Calculated properties

Compound & Case & Method & Remark & Result \\
\hline
gaseous InMe3(NHMe2) & name: (dimethylamine)trimethylindium & CCSD(T)//ωB97X-D3(BJ) & not checked against measurements & vertical ionization energy 8.43 eV; adiabatic ionization energy 7.43 eV \\
gaseous TiCl3(dmp) & name: trichloro(3-dimethylaminopropyl)titanium & r2SCAN-D4//ωB97X-D3(BJ) & not checked against measurements & vertical ionization energy 8.93 eV; vertical electron affinity 1.15 eV; adiabatic electron affinity 1.65 eV; anion vertical detachment energy 1.93 eV \\
gaseous Zr(SiH3)(NMe2)3 & name: tris(dimethylamido)(silyl)zirconium & r2SCAN-D4//ωB97X-D3(BJ) & not checked against measurements & vertical ionization energy 7.22 eV; adiabatic ionization energy 6.93 eV; adiabatic electron affinity 0.16 eV; anion vertical detachment energy 0.62 eV \\
gaseous Nb(SiMe3)F4 & name: tetrafluoro(trimethylsilyl)niobium & B2GP-PLYP-D3(BJ)//ωB97X-D3(BJ) & not checked against measurements & vertical ionization energy 9.26 eV; adiabatic ionization energy (the cation is rearranged) 7.14 eV; vertical electron affinity 0.87 eV; adiabatic electron affinity 1.73 eV; anion vertical detachment energy 2.34 eV \\